First-principles data

At the r2SCAN+rVV10 level, a shorted FeCAP made of (001)-oriented Pca21 HfO₂ and Mo(110) electrodes (8 cation planes thick, bcc Mo strained to fit the film, abrupt single-domain model, polarization counted from cubic fluorite, with 1/2 H added for each outermost cation at its top interface, polarized toward the top interface, at the interface that the polarization points toward) (remark: not checked against measurements) shows an areal number density of film Hf to electrode Mo contacts of 28.0 per nm², a minimum Hf(film)–Mo(electrode) interatomic distance d_min of 2.81 Å and a mean interfacial bond length between film Hf and electrode Mo of 3.26 Å.